crystal  symmetry  case  method  remark  engineering tensile strain at peak stress [%]
Hf  P63/mmc  in tension along [2-1-10], other stresses relaxed  DFT (r2SCAN)  not checked against measurements  6.9
HfN  Fm-3m  in tension along [110], other stresses relaxed  DFT (r2SCAN)  not checked against measurements; in r2SCAN an instability sets in before the peak  35
W  Pm-3n  A15 structure, in tension along [100], other stresses relaxed  DFT (r2SCAN)  not checked against measurements; in r2SCAN an instability sets in before the peak  32.5
SiC  F-43m  in tension along [211], other stresses relaxed  DFT (r2SCAN)  not checked against measurements  17.5
HfO2  Pca21  polar orthorhombic structure, axes b < c < a, in tension along [100], other stresses relaxed  RPBE  not checked against measurements; the functionals may not fail in the same way; the crystal gives way abruptly  2.1
GaN  F-43m  in tension along [100], other stresses relaxed  DFT (r2SCAN)  not checked against measurements; in r2SCAN an instability sets in before the peak  42.5
ZrO2  P42/nmc  tetragonal structure, in tension along [110], other stresses relaxed  RPBE  not checked against measurements; in r2SCAN an instability sets in before the peak  40
HfSi2  Cmcm  C49 structure, axes c < a < b, in tension along [100], other stresses relaxed  DFT (r2SCAN)  not checked against measurements; in r2SCAN an instability sets in before the peak  22.5
GeTe  R3m  polar rhombohedral structure, in tension along [2-1-10], other stresses relaxed  DFT (r2SCAN)  not checked against measurements; in r2SCAN an instability sets in before the peak  20
WS2  P63/mmc  2H polytype, in tension along [2-1-10], other stresses relaxed  rev-vdW-DF2  not checked against measurements; the structure may change to another form before the highest stress  21.2
VAl3  I4/mmm  D022 structure, in tension along [001], other stresses relaxed  RPBE  not checked against measurements; in r2SCAN an instability sets in before the peak  25
BeTe  F-43m  in tension along [111], other stresses relaxed  DFT (r2SCAN)  not checked against measurements  12.5
Co  Fm-3m  in tension along [110], other stresses relaxed  RPBE  not checked against measurements; in PBEsol an instability sets in before the peak  6.8
NiAl3  Pnma  cementite-type structure, axes c < a < b, in tension along [010], other stresses relaxed  RPBE  not checked against measurements; in r2SCAN an instability sets in before the peak  13.2
PtAl2  Fm-3m  fluorite-type structure, in tension along [211], other stresses relaxed  RPBE  not checked against measurements; in r2SCAN an instability sets in before the peak  7.8
Ti5Si3  P63/mcm  Mn5Si3-type structure, in tension along [0001], other stresses relaxed  RPBE  not checked against measurements; in r2SCAN an instability sets in before the peak  22.5